Calculated properties

the reaction Ir(CH2CHCHCH2)(Cp)* → Ir(Cp)* + CH2CHCHCH2* on Ir(111) precovered with 1.9 (Cp) per nm², 1.61 nm² cell by harmonic transition-state theory on optB88-vdW//rev-vdW-DF2 (remark: the same calculation in rev-vdW-DF2 missed its lab check on clean surfaces' barriers; the layer has a lower arrangement that the search missed; DFT didn't follow the whole path; may be too fast, as any rise to the separated fragments isn't counted) → decadic logarithm of the forward rate coefficient in s⁻¹ at 200 °C 0.9, decadic logarithm of the forward rate coefficient in s⁻¹ at 300 °C 3.2, decadic logarithm of the forward rate coefficient in s⁻¹ at 400 °C 4.8, decadic logarithm of the reactive sticking coefficient at 300 °C in the absence of blocking by the layer -5.2